Computed values

r²SCAN run on HfNb2Zn in No. 123 finished: electron occupation of the 5d subshell per hafnium atom = 3.2, band center ε_5d − EF of occupied Hf states = -1.79 eV, electron occupation of the 4d subshell per niobium atom = 4.5, band center ε_4d − EF of occupied Nb states = -1.70 eV, electron occupation of the 3d subshell per zinc atom = 9.9, band center ε_3d − EF of occupied Zn states = -7.07 eV
r²SCAN+rVV10 run on Na2LiLaCl6 in No. 146 finished: me* (DOS) = 46 m₀, conduction-band effective DOS at 300 K = 7.9e+21 cm⁻³, energy difference between the first and second conduction bands = 0.04 eV, mh* = 8.6 m₀, DOS effective mass m*_DOS (holes) = 14 m₀, effective valence band density of states (300 K) = 1.3e+21 cm⁻³
r²SCAN+rVV10 run on K2CaCd2S4 in No. 12 finished: energy above hull (E_hull) = 30 meV per atom, cohesive energy (E_coh) = 3.48 eV per atom, density = 3.40 g/cm3
r²SCAN run on CaCo2SbN in No. 63 finished: magnetic moment per atom = 0.00 Bohr magnetons per atom
r²SCAN run on NaCaLaF6 in No. 143 finished: ab-plane hole mass = 9.1 m₀, hole effective mass along the c axis = 7.2 m₀
r²SCAN+rVV10 run on Ag2ZnSnTeS3 in No. 8 finished: elastic constant C44 = 21.8 GPa, elastic constant C55 = 17.7 GPa, elastic constant C66 = 7.2 GPa, elastic constant C15 = -0.6 GPa, elastic constant C25 = -1.3 GPa, elastic constant C35 = -0.3 GPa
r²SCAN run on Mg4Rh2Ag in No. 166 finished: optical absorption per unit volume of a small spherical particle in water between 400 and 700 nm = 23 μm²/μm³, optical absorption per unit volume of a small spherical particle in water between 700 and 1350 nm = 4.4 μm²/μm³
r²SCAN+U run on Na3InCr2O6 in No. 12 finished: effective mass of electrons along the crystallographic b axis = 1.9 m₀, effective electron mass at 3° to the ab-plane normal = 2.2 m₀, electron effective mass me* at 3° from a = 3.0 m₀
r²SCAN run on Pd2InGa2 in P-3m1 finished: reflectivity (450 nm) = 55 %, reflectivity (550 nm) = 59 %, reflectivity (633 nm) = 57 %, reflectivity (650 nm) = 56 %
r²SCAN run on Na2Mg2(SO4)3 in No. 15 finished: electron occupation of the 3p subshell per sulfur atom = 1.2, centre of gravity of the occupied S 3p states with respect to the top of the valence band = -6.22 eV, electron occupation of the 2p subshell per oxygen atom = 5.0, centre of gravity of the occupied O 2p states with respect to the top of the valence band = -2.91 eV
r²SCAN run on MoRh4Ir in No. 65 finished: principal component of the electric field gradient at the molybdenum site = 0.73 ×10²¹ V/m², asymmetry parameter η of the Mo EFG tensor = 0.68, Mo quadrupolar coupling magnitude = 0.388 MHz, highest-frequency Mo NQR line = 0.108 MHz
r²SCAN run on ordered Ta2.5Nb2.5W in No. 12 finished: formation energy from the elements = -0.03 eV per atom
r²SCAN+rVV10 run on Ca5Bi3O in No. 140 finished: cell volume per atom = 28.1 Å3/atom
r²SCAN run on BaLaMg2 in No. 25 finished: Ba 5d PDOS at EF (states/eV/Ba atom) = 0.97, La 5d PDOS at EF (states/eV/La atom) = 1.39, La 4f PDOS at EF (states/eV/La atom) = 0.12
r²SCAN run on ordered Ta0.5Nb2.5Ru in No. 139 finished: Ru quadrupolar coupling magnitude = 92.2 MHz, highest-frequency Ru NQR line = 27.6 MHz
r²SCAN run on Hf2FeNi9 in No. 123 finished: nearest-neighbour bond length d(Fe–Ni) = 2.47 Å, distance between nearest nickel atoms = 2.47 Å, nearest-neighbour bond length d(Hf–Ni) = 2.58 Å
r²SCAN run on Fr2HgH4 in No. 62 finished: cell volume per atom = 24.9 Å3/atom
r²SCAN run on HfTa3C4 in No. 221 finished: optical absorption per unit volume of a small spherical particle in water between 400 and 700 nm = 26 μm²/μm³, optical absorption per unit volume of a small spherical particle in water between 700 and 1350 nm = 5.2 μm²/μm³
r²SCAN run on Y2Pt6Si in No. 12 finished: bulk modulus B0 = 177 GPa
r²SCAN run on Ti2CrCo in No. 123 finished: Ti 3d PDOS at EF (states/eV/Ti atom) = 0.69, Cr 3d PDOS at EF (states/eV/Cr atom) = 1.11, Co 3d PDOS at EF (states/eV/Co atom) = 0.38
r²SCAN+rVV10 run on RbBa2PuBr8 in No. 47 finished: nearest-neighbour bond length d(Pu–Br) = 2.96 Å, nearest-neighbour bond length d(Ba–Br) = 3.18 Å, nearest-neighbour bond length d(Rb–Br) = 3.33 Å
r²SCAN run on GaAl8 in No. 139 finished: modulus of rigidity (G) = 36.7 GPa, Young's modulus of elasticity = 96.9 GPa, Poisson's ratio σ = 0.32, density = 3.29 g/cm3, K = 89.3 GPa, universal anisotropy index A^U = 0.04
r²SCAN run on Na3Ga(PO4)2 in No. 2 finished: me* (DOS) = 0.52 m₀, conduction-band effective DOS at 300 K = 9.4e+18 cm⁻³, energy difference between the first and second conduction bands = 1.49 eV, DOS effective mass m*_DOS (holes) = 20 m₀, effective valence band density of states (300 K) = 2.2e+21 cm⁻³, energy offset between the first and second valence bands = 0.00 eV
r²SCAN run on La3Mg3Ga8 in No. 71 finished: N(EF) = 0.38 per eV per atom
r²SCAN run on Sm2ReC2 in No. 62 finished: bulk modulus B0 = 122 GPa
r²SCAN run on SrCoSn3 in No. 107 finished: nearest-neighbour bond length d(Co–Sn) = 2.44 Å, nearest-neighbour bond length d(Sr–Sn) = 3.39 Å
r²SCAN run on Mg5Rh2 in R-3m finished: average QTAIM charge of Mg = 1.48 e, average QTAIM charge of Rh = -3.69 e
r²SCAN run on BaLaAu4 in No. 119 finished: calculated fundamental gap including spin–orbit effects = 0.00 eV
r²SCAN+rVV10 run on C7H4N4S in P21/c finished: formation energy from the elements = 0.18 eV per atom
r²SCAN run on MgHf2Zr3N6 in No. 12 finished: optical absorption per unit volume of a small spherical particle in water between 400 and 700 nm = 48 μm²/μm³, optical absorption per unit volume of a small spherical particle in water between 700 and 1350 nm = 3.6 μm²/μm³
r²SCAN run on Zn3MnSe4 in No. 215 finished: calculated direct gap Eg^dir = 1.77 eV
r²SCAN+rVV10 run on FrRb3S2 in No. 115 finished: CBM effective mass = 0.34 m₀